DFT results

r2SCAN run on monoclinic ZrO2 (P21/c), Ti on Zr's site next to Y on Zr's site, charge -1 (remark: such values missed their lab check, which had only other elements) finished: Zr 3d initial-state CLS (binding-energy scale, perfect-crystal reference) of one atom at a distance of 3.1 Å from the defect centre = -0.15 eV, Zr 3d initial-state CLS (binding-energy scale, perfect-crystal reference) of one atom at a distance of 4.2 Å from the defect centre = -0.26 eV, Zr 3d initial-state CLS (binding-energy scale, perfect-crystal reference) of one atom at a distance of 4.7 Å from the defect centre = -0.27 eV
r2SCAN run on ordered Hf0.5Zr0.5O2 (Pc), Mg_Hf-Ta_Hf complex, polar o-phase, (001) planes stacked Hf/Zr/Hf/Zr, q = -1 (remark: such values missed their lab check, which had only other elements) finished: Zr 3d initial-state CLS (binding-energy scale, perfect-crystal reference) of one atom at a distance of 3.3 Å from the defect centre = -0.32 eV, Hf 4f initial-state CLS (binding-energy scale, perfect-crystal reference) of one atom at a distance of 5.4 Å from the defect centre = -0.32 eV